Calculated properties

At the r2SCAN meta-GGA level, trigonal Hg3S4Se2Zn3 (P3m1) shows a ρ of 6.312 g/cm^3, an average nearest-neighbour interatomic distance of 2.436 Å, an a of 4.046 Å and a Hg-site bond length averaged over the 4 nearest neighbours of 2.551 Å.
According to r2SCAN meta-GGA, Hg2STe (P3m1) has a ρ of 7.588 g/cm^3, an average nearest-neighbour interatomic distance of 2.637 Å, an a of 4.417 Å, a c of 7.264 Å and a Hg-site bond length averaged over the 4 nearest neighbours of 2.716 Å.
According to r2SCAN meta-GGA, tetragonal H2O2ScY (P-4m2) has a ρ of 4.230 g/cm^3, an average nearest-neighbour interatomic distance of 2.187 Å, an a of 3.594 Å, a c of 10.21 Å and a Sc-site bond length averaged over the 8 nearest neighbours of 2.164 Å.
At the HSE06+D3 level, rhombohedral Bi2S2Se (R-3m) shows a ρ of 6.805 g/cm^3, an average nearest-neighbour interatomic distance of 2.787 Å, an a of 4.054 Å, a c of 28.86 Å and a Bi-site bond length averaged over the 6 nearest neighbours of 2.889 Å.